{"compound": "hexagonal Ni3C (trinickel carbide)", "space_group": "P6_322, no. 182", "system": "neutral carbon self-interstitial, 24-atom cell, Ni-rich", "method": "DFT (LDA)", "remark": "doubtful: it includes the strain energy of another functional's geometry", "ΔEf [eV]": 0.49}
{"compound": "cubic RhGaSb", "space_group": "F-43m, no. 216", "system": "neutral rhodium on the antimony site, 24-atom cell, from the pure elements", "method": "DFT-PBEsol", "ΔEf [eV]": 1.25}
{"compound": "orthorhombic CaZnO2", "space_group": "Pnma, no. 62", "system": "neutral calcium vacancy, 32-atom cell, from the pure elements", "method": "r2SCAN+D3(BJ)-ATM", "remark": "doubtful: it includes the strain energy of another functional's geometry", "ΔEf [eV]": 8.87}
{"compound": "In2Ga4P3Sb3", "space_group": "P3m1", "system": "neutral In vacancy (next to 3 P and 1 Sb), 48-atom cell, from the pure elements", "method": "DFT-r2SCAN", "ΔEf [eV]": 3.40}
{"compound": "tetragonal Ca2Pd4Ga3Sb", "space_group": "P-4m2, no. 115", "system": "neutral gallium vacancy (4-fold site), 30-atom cell, from the pure elements", "method": "PET-MAD-S 1.6 (machine-learned potential)", "ΔEf [eV]": 0.93}
{"compound": "Ca6YSe8", "space_group": "Fm-3m", "system": "neutral H interstitial, 30-atom cell, from the pure elements", "method": "DFT-PBEsol", "ΔEf [eV]": -0.41}
{"compound": "Zr3S2Se3Te", "system": "neutral zirconium vacancy (next to 1 S, 4 Se and 1 Te) in a sheet, 27-atom cell, from the pure elements", "method": "r2SCAN+SOC", "remark": "doubtful: it includes the strain energy of another functional's geometry", "ΔEf [eV]": 5.68}
{"compound": "orthorhombic B4N3P", "space_group": "Amm2, no. 38", "system": "neutral phosphorus on the boron site (next to 2 N), 64-atom cell, from the pure elements", "method": "DFT-PBEsol", "ΔEf [eV]": 5.82}
{"compound": "hexagonal W2Se3Te", "space_group": "P-6m2, no. 187", "system": "neutral tellurium on the selenium site (site 1 of 3), 36-atom cell, from the pure elements", "method": "vdW-DF2", "remark": "doubtful: it includes the strain energy of another functional's geometry", "ΔEf [eV]": 1.24}
{"compound": "trigonal In4GaAlN6", "space_group": "P3, no. 143", "system": "neutral nitrogen vacancy (next to 1 Al and 3 In), 36-atom cell, from the pure elements", "method": "DFT-HSE06", "remark": "doubtful: it includes the strain energy of another functional's geometry", "ΔEf [eV]": 2.24}
{"compound": "monoclinic MgV3O4F4", "space_group": "Pm, no. 6", "system": "neutral oxygen vacancy (site 1 of 4), 24-atom cell, from the pure elements", "method": "DFT-r2SCAN", "ΔEf [eV]": 5.81}
{"compound": "RbSiH3", "space_group": "P21/m", "system": "neutral H vacancy (site 2 of 2), 30-atom cell, from the pure elements", "method": "DFT (LDA)", "remark": "doubtful: it includes the strain energy of another functional's geometry", "ΔEf [eV]": 1.34}
{"compound": "tetragonal CsZn4As3", "space_group": "P4/mmm, no. 123", "system": "neutral arsenic vacancy (4-fold site), 32-atom cell, from the pure elements", "method": "MS0", "remark": "doubtful: it includes the strain energy of another functional's geometry", "ΔEf [eV]": 1.91}
{"compound": "Cs2V5O13", "space_group": "I4mm", "system": "neutral O vacancy (site 4 of 4), 40-atom cell, from the pure elements", "method": "DFT-HSE06", "remark": "doubtful: it includes the strain energy of another functional's geometry", "ΔEf [eV]": 5.10}
{"compound": "MgAgSn", "space_group": "I4/mmm", "system": "neutral Sn vacancy, 30-atom cell, from the pure elements", "method": "DFT (LDA)", "remark": "doubtful: it includes the strain energy of another functional's geometry", "ΔEf [eV]": 0.80}
{"compound": "orthorhombic La2NTe", "space_group": "Cccm, no. 66", "system": "neutral tellurium vacancy, 32-atom cell, from the pure elements", "method": "r2SCAN+D3(BJ)-ATM", "remark": "doubtful: it includes the strain energy of another functional's geometry", "ΔEf [eV]": 3.92}